When cleavage along the (111) plane of TiO2 (titania) [P42/mnm] (rutile structure, corrugated cleavage with 0.24 Å interlock, O termination on both fracture faces) is calculated with r2SCAN meta-GGA (remark: this cut was chosen for its relaxed work, and a flat one may break fewer bonds), the density of broken bonds is 21.0 per nm².